Calculated properties

According to r2SCAN meta-GGA, Hf5Zn (P4/mmm) has an interband ε2 (0.5 eV) of 47, an interband ε2 (0.75 eV) of 46, an interband ε2 (1 eV) of 35, an interband ε2 (1.25 eV) of 25, an interband ε2 (1.5 eV) of 22 and an interband ε2 (2 eV) of 17. At the r2SCAN meta-GGA level, ordered Mg0.5Zn1.5Zr (P4/mmm) shows an interband ε2 (0.5 eV) of 58, an interband ε2 (0.75 eV) of 44, an interband ε2 (1 eV) of 33, an interband ε2 (1.25 eV) of 24, an interband ε2 (1.5 eV) of 19 and an interband ε2 (2 eV) of 17.